Formula & Space group & System & Theory & Remark & Binding energy of interstitial sulfur to the vacancy excluding ZPE (positive for attraction) [eV] & S–vacancy binding energy (relative to interstitial S, positive for attraction, with r2SCAN ZPE correction) [eV] \\
\hline
TiN & Fm-3m & S trapped at a vacancy of N, S next to 6 Ti & r2SCAN+rVV10 on rescaled r2SCAN geometries & not checked against measurements; the small cell strains the interstitial, raising its energy & 7.17 & 7.17 \\
W & Im$\bar{3}$m, no. 229 & S trapped at a vacancy, S adjacent to 9 W & PBEsol on rescaled r2SCAN geometries & not checked against measurements & 7.04 & 7.09 \\
NiAl & Pm-3m & S trapped at a vacancy of Al, S next to 8 Ni and 6 Al & r2SCAN+rVV10 on rescaled r2SCAN geometries & not checked against measurements; the lone vacancy reconstructs, with one Ni atom moved from its own site to a site of Al & 3.91 & 3.97 \\